Calculated properties

At the r2SCAN+rVV10 level, a Cl atom (bonded to Hf of the surface; accepting an H bond from O) of reacted SOCl2 (split into ClO2S (with O from the slab, on Hf) and Cl (on Hf)) on amorphous HfO₂ with 6.7 OH groups/nm² (surface coverage 0.84 nm⁻²) (remark: one small patch, and a learned potential made the glass; other products may be lower) shows a Cl–Hf bond length to the surface of 2.81 angstrom, a d(H···A) of the H-bond accepted from O of 2.39 angstrom and a height h above the top non-H atom of the adsorbate-free slab of -0.8 angstrom.
At the r2SCAN+rVV10 level, a Cl atom (bonded to Hf; one of 4 alike) of intact adsorbed HfCl4 on α-cristobalite SiO2(101) with 4.9 F per nm² (coverage 0.61 per nm²) shows a d(Cl–Hf) of 2.29 angstrom and a height h above the top non-H atom of the adsorbate-free slab of 4.2 angstrom.
According to r2SCAN+rVV10, a Cl atom (bonded to Hf, and to Al of the surface; one of 2 alike) of intact adsorbed HfCl4 on clean (111) surface of aluminum (surface coverage 0.91 nm⁻²) has a d(Cl–Hf) of 2.54 angstrom, a Cl–Al bond length to the surface of 2.38 angstrom and a height h above the top non-H atom of the adsorbate-free slab of 2.7 angstrom.
At the r2SCAN+rVV10 level, a Cl atom (in Cl2Hf; bonded to Hf) of the adsorbed product of the step HfCl3* → HfCl2* + Cl* (earlier: HfCl4 dissociates at its bond to Cl) on clean m-ZrO₂(-111) (surface coverage 0.75 nm⁻²) (remark: the product may have lower forms) shows a d(Cl–Hf) of 2.33 angstrom and a height h above the top non-H atom of the adsorbate-free slab of 3.1 angstrom.
At the r2SCAN+rVV10 level, a Cl atom (bonded to Hf, and to Ti of the surface; one of 4 alike) of intact adsorbed HfCl4 on clean (100) surface of TiN (surface coverage 0.86 nm⁻²) shows a d(Cl–Hf) of 2.45 angstrom, a Cl–Ti bond length to the surface of 2.61 angstrom and a height h above the top non-H atom of the adsorbate-free slab of 2.5 angstrom.